Computed values

a single Mo atom adsorbed on the Ir(111) surface at 1/4 ML S coverage was studied in r2SCAN+rVV10 (remark: this method missed its lab check on metal adatoms; the adatom is metastable, as it's lower once it enters or rearranges the surface; the added element's arrangement is assumed), where its adsorption energy from the free atom (negative if bound) equals -4.540 eV.
the elementary step *SiH₂Br₂ → *SiH₂Br + *Br over Sc/Si-terminated ScSi(010) (lattice parameters ordered c < a < b) was studied in harmonic transition-state theory on r2SCAN+rVV10//rev-vdW-DF2 (remark: the same calculation in rev-vdW-DF2 missed its lab check on barriers; an adsorbate has partly split; it probably has a faster way to split; no saddle was found on the path), where its log10 of the forward rate constant in s⁻¹ (200 °C) equals 13.0, its log10 of the forward rate constant in s⁻¹ (300 °C) equals 13.1 and its log10 of the forward rate constant in s⁻¹ (400 °C) equals 13.1.
monoclinic (P21/c) ZrO2 with La on 6.25% of the cation sites and compensating vacancies on 1.56% of the O sites (clamped to the polar phase's (111) plane at +1% biaxial strain, in its own lowest orientation, one quasi-random Zr30La2O63 cell) was studied in HSE06 on r2SCAN+rVV10 geometries (remark: not checked against measurements), where its energy relative to the polar Pca21 film equals 30.7 meV per formula unit.
Within transition-state theory on PBEsol, one Ti adatom at the triangular-microfaceted B step of the Pd(111) surface (remark: the same calculation in r2SCAN+rVV10 missed its lab check on barriers; the adatom is metastable, as it's lower once it enters or rearranges the surface; the program warned about an electronic state; only a scale, as the barrier is under 3 kT) is found to have a rate per path of hopping on the terrace (400 °C) of 3.7e+11 s⁻¹.
An ordered monolayer of the amine C8H19N (R-NH2 → RNH2*, R = octyl) on pristine Ti(0001) (surface density 3.85 molecules per nm², 2 in each cell) was studied in optB88-vdW on rev-vdW-DF2 geometries (remark: not checked against measurements; r2SCAN+rVV10's magnetism here may be an artefact; noisy by about 0.05 eV), where its work function of the uncoated surface equals 4.58 eV.
Within r2SCAN on HSE06 geometries, a vacancy of O in InGaZnO4 in P2/m (Ga and Zn ordered in rows, charge +1, spin 1/2, on the O site with 3 In and 1 Zn at a mean 2.12 Å, about Cs symmetry, nucleus: In with 6 O at 2.15 to 2.21 Å, 5.81 Å from the atom with the most spin) (remark: this charge is never the stable one; the isotropic part lacks core polarization) is found to have an isotropic ¹¹⁵In hyperfine coupling a of 52.6 MHz and an axial ¹¹⁵In hyperfine coupling b (A∥ = a + 2b) of 0.38 MHz.
adsorbed XeF₂ on clean In₀.₅Ga₀.₅As(110) (coverage 0.69 per nm², reacted: split into Xe (unbound), F (on Ga) and F (on As), 2 Xe-F bonds opened) was studied in RPBE-D3//r2SCAN+rVV10 (remark: the same calculation in r2SCAN+rVV10 missed its lab check; the alloy is an ordered stand-in; other products may be lower), where its reactive adsorption energy from the gas (negative if exothermic) equals -4.63 eV.
antipolar orthorhombic (Pbca) Hf0.5Zr0.5O2 with La on 3.12% of the cation sites, Gd on 3.12% of the cation sites and compensating vacancies on 1.56% of the O sites (stress-free, one quasi-random Hf15Zr15LaGdO63 cell) was studied in DFT-r2SCAN (remark: not checked against measurements), where its energy relative to the polar Pca21 phase equals -11.4 meV per formula unit.
Within DD-PBE0 on HSE06 geometries, S on C's site next to vanadium (V, which isn't a vacancy) on Si's site in 4H-SiC in P63mc (4H polytype, charge 0, spin 3/2, on the quasi-cubic site of C and the quasi-cubic site of Si, about Cs symmetry, nucleus: Si with 4 C at 1.83 to 1.93 Å, 2.68 Å from the atom with the most spin) is found to have a net spin on the atom (in its Voronoi cell) of 0.036 electrons.
Within DFT-r2SCAN, an O atom (bonded to 3 Ga; 3.68 Å from the defect) at interstitial H (charge -1; as a hydroxyl; nearest metals Ga at 2.3 Å, Ga at 2.6 Å, In at 2.7 Å, Ga at 2.8 Å and Ga at 3.1 Å) in amorphous oxide of In and Ga in the atomic ratio 1:5 (remark: not checked against measurements; a learned potential made the glass; metals trap two of the electrons, and in HSE06 such forms are almost never as stable as charge +1; without the cell's charged background, about 0.2 eV higher per unit of positive charge; with the core hole its sign may differ) is found to have an initial-state O 1s binding-energy shift (relative to its element's mean in the defect-free film) of -0.02 eV and an initial-state O 1s binding-energy shift (relative to the same atom without the defect) of -0.08 eV.
Within DFT-HSE06, near-interfacial interstitial C in a stack of nitrided SiO₂ on the polar faces of 4H-SiC (0.4 Å into the 4H-SiC from interface 1, the Si face, (0001), of 4H-SiC against nitrided SiO2, bonded to 4 Si at charge +2, bonded to 4 Si at charge -2) (remark: one site in one model; the defect moves or rebonds away from this site; a charge may be bound only by the small cell; its depth differs with its charge; this method missed its lab check) is found to have a transition level above valence band of 4H-SiC (+2/+1) of 0.60 eV, a transition level below conduction band of 4H-SiC (+2/+1) of 2.53 eV, a transition level above valence band of amorphous SiO2 (+2/+1) of 3.12 eV and a transition level below conduction band of amorphous SiO2 (+2/+1) of 4.35 eV.
The Mg-C pair (MgB–CB) in hexagonal boron nitride (at the measured lattice, charge +1, C1 symmetry, local vibrational mode: the only one, mainly a stretch of N-C) was studied in DFT-r2SCAN (remark: may lie within the host's longitudinal optical band), where its isotope shift of the harmonic wavenumber (¹⁵N in place of ¹⁴N at an N 1.31 Å from the defect's C) equals -12.4 cm-1.
C on O's site next to C on O's site in HfZrO4 in Pc (polar orthorhombic phase, Hf and Zr in alternate (001) planes, charge +1, spin 1/2, on the O site with 2 Hf and 2 Zr at a mean 2.19 Å and the O site with 2 Hf and 2 Zr at a mean 2.19 Å, about C1 symmetry, nucleus: Hf with 7 O at 2.05 to 2.26 Å, 4.72 Å from the atom with the most spin) was studied in r2SCAN on HSE06 geometries (remark: hardly checked against measurements for such a metal; this charge is never the stable one; the isotropic part lacks core polarization), where its isotropic ¹⁷⁷Hf hyperfine coupling a equals 10.6 MHz and its axial ¹⁷⁷Hf hyperfine coupling b (A∥ = a + 2b) equals 0.71 MHz.
gaseous Ta(OMe)2 (name: dimethoxotantalum) was studied in binary-encounter-Bethe (BEB) theory on G0W0 levels//ωB97X-D3(BJ) (remark: not checked against measurements; a ground state's spin is unsure), where its total electron-impact ionization cross section at 50 eV equals 15.6 Å², its total electron-impact ionization cross section at 70 eV equals 16.2 Å², its total electron-impact ionization cross section at 100 eV equals 15.6 Å², its total electron-impact ionization cross section at 200 eV equals 12.4 Å², its total electron-impact ionization cross section at 500 eV equals 7.32 Å² and its total electron-impact ionization cross section at 1000 eV equals 4.45 Å².
the aqueous-phase attack of the HF₂⁻ ion that cleaves the Si–N bond of SiF₃-N(SiH₃)₂ (a cluster representing silicon nitride) (no extra explicit waters, [etchant] = 1 mol/L, by an associative mechanism) was studied in DLPNO-CCSD(T)/CBS//B3LYP-D4 plus ωB97M-V/SMD solvation (remark: this method missed its lab check; with so few waters the separated reactants lie too high, so the etchant seems too reactive), where its Gibbs energy of the reactant complex relative to the separated reactants (25 °C) equals 28.0 kJ/mol, its Gibbs energy of the first intermediate relative to the separated reactants (adduct, 25 °C) equals -35.7 kJ/mol, its Gibbs energy of the second transition state relative to the separated reactants (Si-F forms and H transfer, 25 °C) equals 24.5 kJ/mol, its Gibbs energy of the second intermediate relative to the separated reactants (adduct, 25 °C) equals -77.4 kJ/mol, its Gibbs energy of the third transition state relative to the separated reactants (Si-N breaks, 25 °C) equals -72.4 kJ/mol and its Gibbs energy of the product complex relative to the separated reactants (25 °C) equals -87.6 kJ/mol.
Within ωB97M-V/SMD//B3LYP-D4, Ge–Si bond cleavage in Ge(SiH₃)(OH)₂-SiH₃ (SiGe cluster model) by two HF molecules in aqueous solution (direct reaction with 1 M pre-associated etchant without forming an adduct, 3 extra explicit solvent waters) (remark: this method missed its lab check) is found to have a Gibbs energy of the reactant complex relative to the separated reactants (25 °C) of 17.6 kJ/mol.
Within HISS, B at the Mg position (BMg) in rock-salt magnesium oxide (N↑ − N↓ equivalent to 1 μB at q = 0 and 0 μB at q = -1) (remark: a lower electronic state was found; one vibration describes it poorly; such values missed their lab check) is found to have a Huang Rhys factor (charge 0, from the geometry of charge -1) of 39, an effective phonon energy (charge 0, along the 0/-1 configuration coordinate) of 79 meV, a Huang Rhys factor (charge -1, from the geometry of charge 0) of 37, an effective phonon energy (charge -1, along the 0/-1 configuration coordinate) of 50 meV and an emission width at 0 K (hole capture at charge -1) of 0.57 eV.
Within DFT-r2SCAN, Ni at the coincidence interface of Rh(111) with Ti(0001) (substituting on the most compressed Rh site, one solute atom per 1.00 nm², matched at 16:13 surface cells, rotated by 13.9°, Ti strained by 1.6% and 1.6%) (remark: not checked against measurements; an idealized interface, with no sites tried inside the Ti; a lower structure may exist) is found to have a segregation energy from a substitutional site in bulk Rh (negative if bound) of -0.14 eV.
Within DFT-HSE06, substitutional Sn on the Si site near the Si₃N₄ surface covered with SiO₂ (at a depth of 1.2 Å in amorphous SiO₂ from interface 2, with 1 N and 3 O nearest neighbors) (remark: one site in one model; this method missed its lab check) is found to have an effective correlation energy U (charge -1) of 0.24 eV.
Ge on Al's site next to a vacancy of Al in wurtzite AlN in P63mc (charge +1, spin 3/2, about Cs symmetry, nucleus: Al with 4 N at 1.87 to 1.89 Å, 1.88 Å from the atom with the most spin, mean of 2 alike) was studied in r2SCAN on HSE06 geometries (remark: the sign means little, as η is near 1), where its quadrupole coupling eQVzz/h of ²⁷Al equals -2.76 MHz.
hexagonal wurtzite-phase CdSe, space group P6₃mc (No. 186), with Br on 6.25% of the Se sites (1.1×10^21 cm^-3) (neutral dopants in a periodic supercell, lattice constants fixed at the undoped r2SCAN+rVV10 values, without SOC) was studied in TASK on r2SCAN geometries (remark: not checked against measurements), where its dopant scattering potential for electrons (rms matrix element times cell volume, between states 0.45 Å⁻¹ apart and 0.98 eV from the band edge) equals 50 eV Å³.
Interstitial Pt (Ptᵢ) in rutile germania in P4₂/mnm was studied in G₀W₀@r2SCAN + r2SCAN relaxation energies (remark: a lower state may be missing; spin-orbit coupling matters here, and is left out; less sure for a partly filled d or f shell; a charge may not be stable; the host's gap may be too narrow; not converged with the cell's size; not checked against measurements), where its transition level above valence band (+2/+1) equals 3.39 eV and its transition level above valence band (+1/0) equals 3.12 eV.
An O atom (bonded to 2 In, 1 Ga and 1 Zn; 2.77 Å from the defect) at an O vacancy (charge 0; the missing O was bonded to 2 In, 1 Ga and 1 Zn; nearest metals Ga at 1.5 Å, In at 2.1 Å, In at 2.6 Å, Zn at 2.9 Å and Zn at 3.0 Å) in amorphous In-Ga-Zn oxide (In:Ga:Zn = 3:2:1) was studied in DFT-r2SCAN (remark: such values missed their lab check; a learned potential made the glass), where its quadrupole coupling C_Q of ¹⁷O equals -3.90 MHz and its field-gradient asymmetry η equals 0.39.
Within DD-PBE0 on HSE06 geometries, interstitial Zn (Znᵢ) in diamond-cubic germanium in Fd-3m (at the measured lattice, charge +1, spin 1/2, about Td symmetry, nucleus: Ge with 4 Ge at 2.45 to 2.51 Å and 1 Zn at 2.57 Å, 2.57 Å from the atom with the most spin, mean of 4 alike) (remark: probably depends on the cell's size) is found to have a net spin on the atom (in its Voronoi cell) of 0.020 electrons.